{"compound": "ReZn", "space_group": "P-6m2", "method": "r2SCAN", "volumetric mass density [g/cc]": 14.52, "formation energy ΔEcp relative to the most competing phases [meV atom⁻¹]": 70, "crystal binding energy relative to isolated atoms [eV/atom]": 4.49, "total DOS at the Fermi energy [per eV per atom]": 0.53}
{"compound": "CuAu₅", "space_group": "P-62m", "method": "r2SCAN", "volumetric mass density [g/cc]": 17.30, "formation energy ΔEcp relative to the most competing phases [meV atom⁻¹]": 31, "total DOS at the Fermi energy [per eV per atom]": 0.30}
{"compound": "Zr2RuSi2", "space_group": "P4/mbm", "method": "r2SCAN", "volumetric mass density [g/cc]": 6.78, "formation energy ΔEcp relative to the most competing phases [meV atom⁻¹]": 25, "crystal binding energy relative to isolated atoms [eV/atom]": 6.36, "total DOS at the Fermi energy [per eV per atom]": 0.32}
{"compound": "Sc2RuSi", "space_group": "Fm-3m", "method": "PBEsol", "volumetric mass density [g/cc]": 5.53, "total DOS at the Fermi energy [per eV per atom]": 0.45}
{"compound": "LiSbS2", "space_group": "Cc", "method": "r²SCAN+rVV10", "volumetric mass density [g/cc]": 3.79, "crystal binding energy relative to isolated atoms [eV/atom]": 3.41}
{"compound": "KBaPt₂P₂", "space_group": "P-3m1", "method": "r2SCAN", "volumetric mass density [g/cc]": 7.22, "formation energy ΔEcp relative to the most competing phases [meV atom⁻¹]": 132, "crystal binding energy relative to isolated atoms [eV/atom]": 4.40, "total DOS at the Fermi energy [per eV per atom]": 0.65}
{"compound": "ThTcAl", "space_group": "Imm2", "method": "r²SCAN+rVV10", "volumetric mass density [g/cc]": 9.99, "crystal binding energy relative to isolated atoms [eV/atom]": 5.96, "total DOS at the Fermi energy [per eV per atom]": 0.789}
{"compound": "Li₆TlTe", "space_group": "R-3m", "method": "r2SCAN", "volumetric mass density [g/cc]": 3.99, "formation energy ΔEcp relative to the most competing phases [meV atom⁻¹]": 46, "crystal binding energy relative to isolated atoms [eV/atom]": 2.27, "total DOS at the Fermi energy [per eV per atom]": 0.16}
{"compound": "α-ZrNCl", "space_group": "Pmmn", "method": "r²SCAN+D4", "volumetric mass density [g/cc]": 3.90, "formation energy ΔEcp relative to the most competing phases [meV atom⁻¹]": 50}
{"compound": "beta-Ta₂N", "experiment": "Ta2N (P63/mmc): density 15.6 g/cm³ (300 K, bulk material)", "method": "PBEsol", "volumetric mass density [g/cc]": 15.89, "total DOS at the Fermi energy [per eV per atom]": 0.32}
{"compound": "KNiP₃", "space_group": "I-4m2", "method": "PBEsol", "volumetric mass density [g/cc]": 3.30, "total DOS at the Fermi energy [per eV per atom]": 0.46}
{"compound": "skutterudite RhP₃", "experiment": "density 5.087 g/cm³ (x-ray)", "method": "r2SCAN", "volumetric mass density [g/cc]": 5.03, "formation energy ΔEcp relative to the most competing phases [meV atom⁻¹]": -112, "crystal binding energy relative to isolated atoms [eV/atom]": 4.57, "total DOS at the Fermi energy [per eV per atom]": 0.05}
{"compound": "Cr₃Pt", "space_group": "Pm-3n", "method": "BEEF-vdW", "volumetric mass density [g/cc]": 10.66, "total DOS at the Fermi energy [per eV per atom]": 0.61}
{"compound": "ScSeBr", "space_group": "Pmmn", "method": "r²SCAN+D4", "volumetric mass density [g/cc]": 4.17, "formation energy ΔEcp relative to the most competing phases [meV atom⁻¹]": 3}
{"compound": "MgMnI₅", "space_group": "Cm", "method": "r²SCAN+rVV10", "volumetric mass density [g/cc]": 4.91, "formation energy ΔEcp relative to the most competing phases [meV atom⁻¹]": 91, "crystal binding energy relative to isolated atoms [eV/atom]": 2.57, "total DOS at the Fermi energy [per eV per atom]": 0.59}
{"compound": "IrO₂", "space_group": "P-3m1", "experiment": "IrO2 (tetragonal, P42/mnm): density 11.7 g/cm³ (298 K), cohesive energy 4.6736 eV per atom (0 K)", "method": "r2SCAN", "volumetric mass density [g/cc]": 10.25, "formation energy ΔEcp relative to the most competing phases [meV atom⁻¹]": 304, "crystal binding energy relative to isolated atoms [eV/atom]": 4.91, "total DOS at the Fermi energy [per eV per atom]": 0.72}
{"compound": "BaPtSn₃", "space_group": "I4mm", "method": "r2SCAN", "volumetric mass density [g/cc]": 8.42, "formation energy ΔEcp relative to the most competing phases [meV atom⁻¹]": -74, "crystal binding energy relative to isolated atoms [eV/atom]": 4.23, "total DOS at the Fermi energy [per eV per atom]": 0.34}
{"compound": "C49-TiSi₂", "experiment": "density 3.9 g/cm³ (C49)", "method": "r2SCAN", "volumetric mass density [g/cc]": 4.07, "formation energy ΔEcp relative to the most competing phases [meV atom⁻¹]": -16, "crystal binding energy relative to isolated atoms [eV/atom]": 5.22, "total DOS at the Fermi energy [per eV per atom]": 0.24}
{"compound": "SrPbO₃", "space_group": "Pm-3m", "experiment": "SrPbO3 (orthorhombic distorted perovskite, Pnma): density 7.79 g/cm³", "method": "r2SCAN", "volumetric mass density [g/cc]": 7.53, "formation energy ΔEcp relative to the most competing phases [meV atom⁻¹]": 127, "crystal binding energy relative to isolated atoms [eV/atom]": 4.43, "total DOS at the Fermi energy [per eV per atom]": 0.07}
{"compound": "cubic CsPbCl₃", "space_group": "Pm-3m", "experiment": "density 4.168 g/cm³ (cubic perovskite, 323 K, X-ray density)", "method": "r2SCAN", "volumetric mass density [g/cc]": 4.05, "formation energy ΔEcp relative to the most competing phases [meV atom⁻¹]": 11}
{"compound": "thortveitite-type Mg₂As₂O₇", "space_group": "C2/m", "experiment": "density 3.982 g/cm³ (thortveitite type, directly measured density)", "method": "r2SCAN", "volumetric mass density [g/cc]": 3.97, "formation energy ΔEcp relative to the most competing phases [meV atom⁻¹]": -3, "crystal binding energy relative to isolated atoms [eV/atom]": 4.69}
{"compound": "YIrAl", "space_group": "Pnma", "method": "PBE", "volumetric mass density [g/cc]": 8.82, "formation energy ΔEcp relative to the most competing phases [meV atom⁻¹]": -103, "crystal binding energy relative to isolated atoms [eV/atom]": 5.93, "total DOS at the Fermi energy [per eV per atom]": 0.61}
{"compound": "Li₂CuAl", "space_group": "P6₃/mmc", "method": "r²SCAN+rVV10", "volumetric mass density [g/cc]": 2.60, "crystal binding energy relative to isolated atoms [eV/atom]": 2.76, "total DOS at the Fermi energy [per eV per atom]": 0.534}
{"compound": "CaGa₂Al", "space_group": "I4₁/amd", "method": "r²SCAN+rVV10", "volumetric mass density [g/cc]": 4.19, "crystal binding energy relative to isolated atoms [eV/atom]": 3.49, "total DOS at the Fermi energy [per eV per atom]": 0.337}